DFT results

* a-TiO2 with an OH site density of 4.1 sites/nm², reaction O-H* + Hf(NMe2)4 → O-Hf(NMe2)3* + HNMe2 (Hf(NMe2)4 = tetrakis(dimethylamido)hafnium) at a full inhibitor layer of butanethiol (bound by BuSH + OH* → C4H9S* + H2O; 2.7 per nm²), at a gas pressure of 10 Pa, in a 1.46 nm² simulation cell: transition-state theory on r2SCAN+rVV10 (remark: not checked against measurements; a lower path may exist; a surface atom is drawn up, over an unknown barrier; from a constrained structure, not a true saddle; one patch of a glass that a learned potential made; the top may be a constrained point on the way into the layer; with estimated vibrations) log10 of the prefactor of the reaction from the adsorbed state in s⁻¹ (250 °C) 13.1, log10 of the rate constant of the reaction from the adsorbed state in s⁻¹ (250 °C) -0.3